With SevenNet-0 (machine-learned potential), we obtain for trigonal Cl6 Cr1 Cs1 Na1 (P312, no. 149) a cell volume per atom of 32.8 Å³/atom.
With WC, we obtain for cubic Ca1 Cu4 In1 (F-43m, no. 216) a density of states within about 0.2 eV of the Fermi energy of 0.484 states/eV per atom.
Calculations on rhombohedral Au1 Cs4 P2 Rb1 (R-3m, no. 166) with PBEsol yield a C13 of 5.23 GPa, a C33 of 46.39 GPa, a C44 of 4.43 GPa, a Poisson's ratio (Hill) of 0.330, a longitudinal wave velocity of the polycrystalline aggregate of 2.316 km/s and a v_t (polycrystal) of 1.167 km/s.
Calculations on orthorhombic Mo1 Pt2 (Immm, no. 71) with PET-OMat-S (machine-learned potential) (remark: without LO-TO splitting) yield a highest phonon wavenumber at q = 0 (without LO–TO splitting) of 176 1/cm.
Calculations on monoclinic Al1 B1 In2 N1 P3 (Cm, no. 8) with SCAN0 (remark: doubtful: it includes the strain energy of another functional's geometry) yield a mixing enthalpy with respect to Cm Al3BNP3 and Cm In3BNP3 of -46.75 meV per atom.
With r2SCAN, we obtain for tetragonal Ag1 As2 Ba1 Cu1 (I-4m2, no. 119) a density of states within about 0.2 eV of the Fermi energy of 0.330 states/eV per atom, a direction-averaged ω_p of 2.545 eV, an in-plane Drude plasma frequency of 2.486 eV, an intraband plasma energy for polarisation parallel to the c axis of 2.657 eV, a (ρλ)_avg over directions of 34.88 10⁻¹⁶ Ω m² and a basal-plane ρλ of 38.77 10⁻¹⁶ Ω m².
Calculations on beta′-TiCu4 with mBEEF yield a density of states within about 0.2 eV of the Fermi energy of 0.477 states/eV per atom.
Calculations on tetragonal Au4 Ti3 Zr1 (P4mm, no. 99) with r²SCAN+rVV10 (remark: doubtful: it includes the strain energy of another functional's geometry) yield a formation energy per atom of -0.50 eV per atom.
With PET-MAD-S 1.6 (machine-learned potential), we obtain for monoclinic Bi3 K3 S2 Se3 Te1 (Cm, no. 8) a v_t (polycrystal) of 1.923 km/s and a Debye temperature (elastic) of 203.4 K.
Calculations on trigonal In1 N6 Sc4 Y1 (P-3m1, no. 164) with r2SCAN yield a C13 of 94.18 GPa, a C33 of 403.9 GPa, a C44 of 122.9 GPa, a Poisson's ratio (Hill) of 0.220, a longitudinal wave velocity of the polycrystalline aggregate of 8.471 km/s and a v_t (polycrystal) of 5.075 km/s.
Calculations on monoclinic As1 P7 Sr5 (Cm, no. 8) with PBEsol (remark: doubtful) yield a static dielectric constant κ of 18.8.
With HSE06, we obtain for tetragonal Cl8 In1 K2 Tl1 (I-4, no. 82) (at 2 GPa) a computed smallest valence-to-conduction band gap at the same k-point of 3.990 eV.
Calculations on orthorhombic Al1 Ga1 La1 Zn2 (Imm2, no. 44) with HSE12+SOC yield a density of states within about 0.2 eV of the Fermi energy of 0.214 states/eV per atom.
With MACE-MPA-0 (machine-learned potential), we obtain for tetragonal Al3 La1 Zn1 (I-4m2, no. 119) a min. optical phonon freq. at Γ (imag. as negative) of 62.66 1/cm.
Calculations on tetragonal Al2 La1 Pt1 Zn1 (I4mm, no. 107) with HSE06 yield a formation energy per atom of -0.88 eV per atom.
Calculations on cubic Nb1 O1 (Pm-3m, no. 221) (at 2.5 GPa) with PBEsol+DMFT yield a largest persistent d-electron local moment in the paramagnet of 0.096 μB, a largest instantaneous d-shell magnetic moment of 1.579 μB and a quasiparticle mass enhancement 1/Z of 1.125.
Calculations on monoclinic As2 Cs2 Ga2 O1 (C2/m, no. 12) with r2SCAN (remark: doubtful) yield an orientationally averaged effective hole mass (harmonic average) of 1.605 m_0.
Calculations on trigonal Ag2 K1 Na1 Se2 (P-3m1, no. 164) with SCAN yield a computed energy gap of 0.30 eV.
Calculations on trigonal Sc2 Te1 (P-3m1, no. 164) with r2SCAN yield a density of states within about 0.2 eV of the Fermi energy of 1.490 states/eV per atom, an average electron speed at the Fermi level of 1.896 10⁵ m/s, a direction-averaged ω_p of 2.542 eV, an in-plane Drude plasma frequency of 2.522 eV, an intraband plasma energy for polarisation parallel to the c axis of 2.581 eV and a (ρλ)_avg over directions of 16.63 10⁻¹⁶ Ω m².
With r²SCAN+D4, we obtain for α′-Ga2S3 (Cc, no. 9) (-1.2% biaxial strain in the (001) plane) a mean high-frequency relative permittivity of 5.547 and a directionally averaged long-wavelength refractive index of 2.355. When unstrained Ga2S3 (γ, F-43m) is measured, the electronic permittivity is 5.8 (298 K, infrared reflectivity).
With r2SCAN, we obtain for LaBiAl2O6 (Imm2) (+3% uniaxial strain along [100], other dimensions held) a strain energy E_s of 10.23 meV per atom and a longitudinal stress in uniaxial tension (+) or compression (−) of 9.626 GPa.
With r2SCAN, we obtain for Ni2Ge (P63/mmc) (+0.5% biaxial strain in the (11-20) plane) a cell volume per atom of 11.6 Å³/atom.
With r2SCAN, we obtain for tetragonal Ca1 La2 Mg1 (P4mm, no. 99) a formation energy per atom of -0.02 eV per atom.
With r²SCAN+D4, we obtain for monoclinic Br2 Cl1 H1 Rb4 (P2/m, no. 10) (-2% uniaxial strain along [001]) a cell volume per atom of 36.4 Å³/atom.